Measurements on TaN (hexagonal) find a Young's modulus of 590 GPa. At the DFT (LDA) level, TaN [P63/mmc] shows a D(E) averaged from about 0.2 eV below to about 0.2 eV above EF of 0.166 states/eV per atom, a ⟨vF⟩ of 4.567 10⁵ m/s, a Voigt–Reuss–Hill shear modulus of 243.7 GPa, an aggregate Young's modulus Y (VRH) of 603.5 GPa, a C11 of 715.7 GPa and a C12 of 252.3 GPa.